DFT results

amorphous HfO2 with 6.7 OH per nm², reaction O-H* + Ru(tmm)(CO)3 → O-Ru(CO)3(tmm·H)* (Ru(tmm)(CO)3 = tricarbonyl(trimethylenemethane)ruthenium), 1.19 nm² cell, gas at 10 Pa
functional: transition-state theory on HSE06-D3(BJ)//r²SCAN+rVV10
remark: r2SCAN+rVV10 missed its lab check on sticking probabilities; one patch of a glass that a learned potential made; the product can fall back, so it assumes a further step that takes 1 s
common logarithm of the net per-site reaction rate in s⁻¹ at 150 °C, competition from other reactions ignored: -8.7
common logarithm of the net per-site reaction rate in s⁻¹ at 250 °C, competition from other reactions ignored: -9.8
common logarithm of the net per-site reaction rate in s⁻¹ at 350 °C, competition from other reactions ignored: -10.5
common logarithm of the net per-site reaction rate in s⁻¹ at 450 °C, competition from other reactions ignored: -11.1

gaseous TaH2Cl3, name: trichlorodihydridotantalum
functional: ωB97M-V//ωB97X-D3(BJ)
Ta 5d character of the excess-electron orbital in the relaxed anion: 78 %
Cl 3p character of the excess-electron orbital in the relaxed anion: 17 %
excess-electron orbital weight outside the occupied free-atom shells (relaxed anion): 6 %
root-mean-square radius of the excess electron's orbital at the optimized anion geometry: 1.6 Å

bare (100)-oriented silicon surface with asymmetric dimers in a primitive (2×2) pattern, C atom (bonded to 3 H and Pt; C-Pt 2.03 Å; one of 2 alike) of intact adsorbed Pt(MeCp)Me3, adsorbate coverage of 0.85 per nm²
functional: PBEsol ΔSCF on r²SCAN+rVV10 geometries
remark: its lab check passed, but had no case like this; partly dissociated, with a bond stretched by over 18%; at best metastable, as a reacted form is lower; less sure, as electrons probably drifted into a level that the hole pulls down
C 1s core ionization energy (relative to the vacuum level of the surface with no adsorbate, calibrated using one experimental peak): 289.42 eV

gas-phase dissociative ionization e⁻ + InH2(NMe2) → InH(NMe2)⁺ + H + 2 e⁻
functional: ωB97M-V//ωB97X-D3(BJ)
remark: not checked against measurements
0 K thermochemical threshold energy: 9.56 eV

fluorine substituting for oxygen in amorphous indium gallium oxide with In:Ga = 3:1, mean over 3 sites with 3 In around the defect's anion, Fermi level at the conduction band minimum, against ½F2 and ½O2
functional: HSE06 hybrid DFT
remark: a learned potential made the glass; not checked against measurements; some sites trap no further electrons
energy of formation for charge state +1: -1.43 eV

amorphous SiO$_2$ with 4.1×10¹⁴ OH/cm², WF6 adsorbed on a full inhibitor layer of bis(dimethylamino)dimethylsilane (bound by SiMe2(NMe2)2 + H* → SiC4H12N* + C2H7N; 2.1 per nm²), less one molecule per cell,, supercell area of 1.45 nm²
functional: transition-state theory on HSE06-D3(BJ)//r²SCAN+rVV10
remark: not checked against measurements; one patch of a glass that a learned potential made; the reference layer relaxed to a lower form; the slab has a lower form; with estimated vibrations
log10 of the first-order rate constant for molecular desorption in s⁻¹ at 250 °C: 11.7
log10 of the first-order rate constant for molecular desorption in s⁻¹ at 400 °C: 12.6
log10 of the first-order rate constant for molecular desorption in s⁻¹ at 550 °C: 13.1

P-4m2 Si$_3$Ge with 7.5×10²⁰ Te atoms/cm³ occupying 6.25% of the Ge positions, neutral dopants arranged periodically in an ordered alloy, fixed undoped r2SCAN cell, without spin-orbit interaction
functional: TASK on r²SCAN geometries
remark: not checked against measurements
energy of the conduction valley at 0.33 of the way from Γ to Z relative to the band edge (undoped host): 0.254 eV
change on doping in the energy of the conduction valley at 0.33 of the way from Γ to Z relative to the band edge: 0.134 eV

the reaction NHN* → N2* + H* on Ru(10-11)
functional: optB88-vdW//rev-vdW-DF2
remark: the same calculation in rev-vdW-DF2 missed its lab check
energy barrier for the surface reaction from the adsorbed initial state: 0.88 eV

sapphire (Al$_2$O$_3$), Ir on the Al site (IrAl), N↑ − N↓ equivalent to 1 μB at q = -1 and 2 μB at q = -2
functional: HSE06 + one-dimensional multiphonon theory
remark: one charge is never the lowest (negative U); the spin is unsure; the carrier changes its orbital on the way; other routes probably dominate; such values missed their lab check badly, and real capture can be far faster
electron capture cross-section σ$_n$ at 300 K via direct multiphonon emission, defect charge q = -1 before capture: 1.4e-22 cm²
electron capture cross-section σ$_n$ at 150 K via direct multiphonon emission, defect charge q = -1 before capture: 1.4e-23 cm²
electron capture cross-section σ$_n$ at 450 K via direct multiphonon emission, defect charge q = -1 before capture: 4.8e-22 cm²
direct multiphonon electron capture coefficient at 300 K for the defect in charge state -1: 2.6e-15 cm³/s
activation energy of the electron capture cross-section near 300 K, charge state -1: 0.08 eV

vapor-phase conversion of PtCl2(CO)2 and SiH2Cl2 into PtHCl(CO)2 and SiHCl3 by exchange of ligands
functional: ωB97X-D3(BJ)
newly formed Pt–H bond distance in product 1: 1.58 Å
Mayer bond order of the new Pt-H bond in the first product: 0.85
q$_{Hirshfeld}$(Pt) in product 1: 0.22 e
Si-Cl distance (new bond, second product): 2.03 Å
Mayer bond order (MBO) of the newly formed Si–Cl bond in the second product: 1.22
q$_{Hirshfeld}$(Si) in product 2: 0.35 e

the gas-phase dissociation MoO(NH2)⁻ → Mo(NH2) + O⁻
functional: ωB97M-V//ωB97X-D3(BJ)
remark: not checked against measurements; a structure keeps a stray imaginary mode
ΔE$_{diss}$(0 K): 5.89 eV

clean MgO(100), surface Mg atom (bonded to 5 O, and to N of the adsorbate; 0.1 Å above the adsorbate-free surface's top heavy atom) beside intact adsorbed SiMe3(NMe2), adsorbate coverage of 0.71 per nm²
functional: r²SCAN on r²SCAN+rVV10 geometries
ground-state QTAIM charge of Mg: 1.68 e
Bader charge on core-ionised Mg, counting the hole's positive charge: 2.26 e

Mo replacing Si at the Σ11 (113)[1$\bar{1}$0] STGB in fluorite-structure CoSi$_2$, 1 solute atom per 0.94 nm²
functional: GGA-PBEsol
remark: not checked against measurements; the fracture surfaces are metastable
Rice-Wang change in cleavage work per impurity atom (negative when embrittling), impurity left in place on cleavage: 0.55 eV

Ge(100)-(2×1), with one OH and one H on each dimer, and every OH on the same side of the row, band of the bend of OH bonded to Ge (4 modes per cell) at the reacting site before the step O-H* + SiMe3(NMe2) → O-SiMe3* + HNMe2, 1.3 nm² cell
functional: r²SCAN+rVV10
remark: not checked against measurements; this method's intensities are noisy on Si and Ge, and weak ones by twofold or more
IR intensity per cell with the field normal to the surface: 180 km/mol

wurtzite GaN with Gd on 33.3% of the cation sites, (0001) film at 0% biaxial strain, one quasi-random Ga32Gd16N48 cell
functional: r²SCAN+rVV10
theoretical density: 6.978 g/cc
effective IR-active phonon frequency for E ⊥ c: 471 cm⁻¹
effective polar phonon frequency along the c axis: 398 cm⁻¹

B20 CoSi (P213), r2SCAN structure
functional: r2SCAN meta-GGA
product of bulk resistivity and electron mean free path, ρ₀λ, for constant mean free path: 114 ×10⁻¹⁶ Ω m²